DFT results

* CuMg6Pb2 [P-62m]: r2SCAN mean atomic volume 22.0 Å3/atom
* Ba2YbNbO6 [Fm-3m]: r2SCAN mass per unit volume 7.13 g/cm^3, decomposition energy (negative if stable) -76 meV/atom, cohesive energy (E_coh) 6.26 eV atom⁻¹
* MgPbY [P6_3/mmc]: r2SCAN E_form -0.46 eV atom⁻¹
* AlRhO3 [R3m]: r2SCAN magnetization M 0.00 Bohr magnetons per atom